amorphous Si3N4 with 4.3 NH2 and 4.3 NH per nm², reaction SiH2I2 → SiH2I* + I*, 1.16 nm² cell by HSE06-D3(BJ)//r2SCAN+rVV10 (remark: r2SCAN+rVV10 missed its lab check on barriers; its edge-sharing tetrahedra may be unusually reactive; one patch of a glass that a learned potential made; the adsorbed molecule has a nearly broken bond; the slab has a lower form) → transition-state energy relative to the adsorbed state 1.00 eV
OH-terminated amorphous SiO$_2$ (4.1 OH nm⁻²), reaction O-H* + SiMe3(OMe) → O-SiMe3* + MeOH (SiMe3(OMe) = methoxytrimethylsilane), 1.45 nm² supercell by ωB97M-V//r2SCAN+rVV10 (remark: r2SCAN+rVV10 missed its lab check on barriers; one patch of a glass that a learned potential made; the slab has a lower form) → transition-state energy relative to the adsorbed state 1.46 eV, transition-state energy relative to the separated reactants 0.37 eV
bare Cu(111), reaction thiophene → C4H3S* + H* (by C-H scission), 0.88 nm² cell by r2SCAN+rVV10 (remark: this method missed its lab check on barriers) → transition-state energy relative to the adsorbed state 1.25 eV, transition-state energy relative to the separated reactants 0.41 eV
Si(111), with one H on each top Si atom, etch step (*Si)3SiCl + H2O(g) → (*Si)2SiCl(OH) + *SiH (H2O breaking the Si-Si back bond), 1.15 nm² cell by HSE06-D3(BJ)//r2SCAN+rVV10 with a CCSD(T) cluster correction (remark: r2SCAN+rVV10 missed its lab check on barriers) → ΔE‡ relative to the adsorbed reactants 2.28 eV, transition-state energy relative to the separated reactants 2.14 eV, E$_a$ (reverse) 2.00 eV
clean (0001) surface of ruthenium, reaction RuO4 → RuO3* + O* at a full inhibitor layer of N,N-dimethylaniline (bound by PhNMe2 → C8H10N* + ½ H2; 1.9 per nm²), 1.57 nm² supercell by optB88-vdW//r2SCAN+rVV10 (remark: not checked against measurements; from a constrained structure, not a true saddle; its electronic state is in doubt; other bonds change too; the inhibitors move aside, over an unknown barrier) → transition-state energy relative to the adsorbed state -0.07 eV
hydroxylated anatase TiO$_2$(001), OH_t density = 4.7 nm⁻² (t = terminal), reaction O-H* + MoO2Cl2 → O-MoO2Cl* + HCl (first ligand exchange), 1.28 nm² surface cell by r2SCAN+rVV10 (remark: this method missed its lab check on barriers; a more strongly bound state lies off this path) → forward reaction barrier from the adsorbed state 0.53 eV, max(E$_j$ − E$_i$) over all states i and later states j of the reaction path, including the desorbed state 0.82 eV
hydroxylated (-111) surface of monoclinic HfO$_2$, bearing 2.3 terminal and 2.3 bridging OH groups per square nanometre, reaction OH* + aniline → NHPh* + H2O (surface group's replacement), 1.31 nm² surface cell by r2SCAN+rVV10 (remark: not checked against measurements; a higher saddle may lie on the way; the barrier may be largely the molecule's release from another site) → forward reaction barrier from the adsorbed state 1.06 eV, transition-state energy relative to the separated reactants -0.52 eV, reverse reaction barrier relative to the adsorbed product state 0.48 eV, max(E$_j$ − E$_i$) over all states i and later states j of the reaction path, including the desorbed state 1.77 eV
bare MgO(100) slab, etch step PF3(g) → F (on 2 Mg) + PF2 (on 2 Mg and 1 O) (PF3 breaking its P-F bond), 1.41 nm² surface cell by r2SCAN+rVV10 (remark: not checked against measurements; the path starts from an adduct; the saddle covers only a later part of the step; the saddle may be that of another motion) → activation energy E$_a$ referenced to the path's starting point 1.10 eV, transition-state energy relative to the separated reactants -0.31 eV